formula & symmetry & case & functional & remark & result \\
\hline
SbBN$_{2}$ & R3m, no. 160 & - & r²SCAN & - & density of states N(E) averaged over approximately E$_{F}$ ± 0.2 eV 0.216 states/eV per atom; mean Fermi speed 5.180 10⁵ m/s \\
NiCuAl$_{2}$ & P4/mmm, no. 123 & +3% [001] uniaxial strain & PBEsol & without LO-TO splitting & highest optical phonon frequency at Γ 336 1/cm \\
InGa$_{3}$Al$_{2}$N$_{6}$ & Cm, no. 8 & (001) biaxial strain, ε$_{∥}$ = +1%, ε$_{⊥}$ = 0 & PBE & - & calculated band gap 1.59 eV \\
BaMgF2Br2 & Cm & on the lattice of BaMgF2Cl2 & r²SCAN & - & calculated minimum direct energy gap 4.631 eV \\
Hf2TaC3 & P-3m1 & - & PBE & - & density of states N(E) averaged over approximately E$_{F}$ ± 0.2 eV 0.222 states/eV per atom \\
WMoGeSi$_{3}$ & Cm, no. 8 & +1% (001) biaxial strain & PBE & - & density of states N(E) averaged over approximately E$_{F}$ ± 0.2 eV 0.129 states/eV per atom; strain energy per atom 4.078 meV atom⁻¹; avg. in-plane stress (+ = tension) 4.446 GPa \\
RuCoSi2 & P21 & -4.5% biaxial strain in the (001) plane, other dimensions held & PBEsol & - & mean nearest-neighbour (NN) spacing 2.275 angstrom; minimum first-shell distance around Co 2.274 angstrom; distance from Co to its farthest first-shell neighbor 2.785 angstrom \\
Ga$_{5}$AlP$_{3}$As$_{3}$ & Pm, no. 6 & +2.4% (010) biaxial strain & PBE0@PBE & - & calculated band gap 1.94 eV \\
VNbCN & P3m1, no. 156 & - & r²SCAN & - & unit-cell edge length a 2.939 angstrom; c-axis lattice parameter 5.272 angstrom; mass per unit volume 7.151 g/cm^3; mean nearest-neighbour (NN) spacing 2.117 angstrom; minimum first-shell distance around C 2.077 angstrom; distance from C to its farthest first-shell neighbor 2.183 angstrom \\
Au$_{2}$AgIn & P$\bar{6}$m2, no. 187 & - & PBE+D3(BJ) & - & average volume per atom 21.5 Å³/atom \\
BaSrZr2O6 & Fm-3m & +0.8% biaxial strain in the (111) plane & PET-MAD-S 1.6 (machine-learned potential) & - & average volume per atom 14.7 Å³/atom \\
ScMg$_{2}$Se$_{3}$F & P$\bar{6}$m2, no. 187 & +3% (0001) biaxial strain & PBEsol & - & lowest optical-branch frequency at the BZ center (negative for an imaginary mode) 79.47 1/cm; mean electronic dielectric constant ε$_{∞}$ 7.870; direction-averaged n(0) 2.805 \\
TaSi$_{5}$C$_{5}$Sn & P3m1, no. 156 & - & PET-OMat-S (machine-learned potential) & without LO-TO splitting & highest optical phonon frequency at Γ 914 1/cm \\
SrLa & R$\bar{3}$m, no. 166 & - & PBEsol & - & density of states N(E) averaged over approximately E$_{F}$ ± 0.2 eV 1.692 states/eV per atom; mean Fermi speed 2.549 10⁵ m/s; relative energy vs. the Cmmm polymorph -21.85 meV atom⁻¹ \\
GeSi2N4 & P21/m & +1% biaxial strain in the (010) plane, other dimensions held & GFN1-xTB (tight binding) & - & calculated minimum direct energy gap 3.593 eV \\
Ir$_{4}$CoCu$_{4}$Al$_{7}$ & Cmm2, no. 35 & (100) biaxial strain, ε$_{∥}$ = -2.25%, ε$_{⊥}$ = 0 & LDA & - & net spin moment 0.11 μ_B/atom \\